Q: What does r²SCAN give for intermetallic NbAl₃ (I4/mmm, tetragonal) (D022 structure, in biaxial tension in (001), equal strains in the plane, free along its normal)?
A: The length of the most stretched Nb–Al bond at 0% biaxial strain is 2.710 angstrom, the length of the most stretched Nb–Al bond at 0.8% biaxial strain is 2.731 angstrom, the length of the most stretched Nb–Al bond at 2% biaxial strain is 2.764 angstrom, the length of the most stretched Nb–Al bond at 4% biaxial strain is 2.818 angstrom, the length of the most stretched Nb–Al bond at 6% biaxial strain is 2.872 angstrom and the length of the most stretched Nb–Al bond at 8% biaxial strain is 2.926 angstrom.